First-principles data

compound	symmetry	theory	remark	result
Fm-3m HfO2(111) on P21/m V2O5(001)	-	r²SCAN+rVV10	-	work of separation 0.498 J/m²; shortest distance across 2.29 Å; interface dipole -0.108 eV
Hf5Zr3Ti	P63/mcm	DFT-r2SCAN	-	formation energy 0.04 eV/atom
Hf₃SiC₂	P6₃/mmc	DFT-r2SCAN	-	density 11.20 g/cm³; energy above competing phases 58 meV/atom; cohesive energy 7.45 eV/atom; states at Fermi level 0.27 per eV per atom
β-Mo₂N(001)/cubic SrS(100) Schottky contact, coincidence cell 2	-	r²SCAN+rVV10 with HSE06 band edges	this method failed a lab check: a barrier's change between two metals on one substrate	electron barrier 0.472 eV; hole barrier 2.94 eV
hexagonal Si₃N₄(101̄0) with a cubic LiBr(100) overlayer	-	r²SCAN+rVV10 with HSE06 band edges	-	valence offset (film less substrate) -1.17 eV; conduction offset (film less substrate) -0.828 eV
cubic LaZn(111)/tetragonal GeO₂(101)	-	r²SCAN+rVV10	-	shortest distance across 2.17 Å; interface dipole -2.24 eV
cubic NaBr(110)/cubic BeSe(110)	-	r²SCAN+rVV10	-	work of separation 0.265 J/m²; shortest distance across 2.22 Å; interface dipole -0.696 eV
monoclinic Ni₃Sn₄(001)/cubic SrTiO₃(100) Schottky contact	-	r²SCAN+rVV10 with HSE06 band edges	this method failed a lab check: a barrier's change between two metals on one substrate	electron barrier 0.278 eV; hole barrier 3.06 eV
P63/mmc V2GaC(0001) on Pna21 ZnSiN2(120)	-	r²SCAN+rVV10	this method failed a lab check: work of separation	work of separation 3.86 J/m²
rhombohedral LaSb₅O₁₂(101̄1)/InSe(0001) [P6₃/mmc]	-	r²SCAN+rVV10	-	work of separation 0.193 J/m²; shortest distance across 3.06 Å; interface dipole 0.115 eV
HfC/BP(110) metal-semiconductor junction	-	DFT-r2SCAN	-	interface energy 1.15 J/m²
P63/mmc Nb2AlC(0001) on Fm-3m SrO(100)	-	r²SCAN+rVV10	-	shortest distance across 1.98 Å; interface dipole 3.50 eV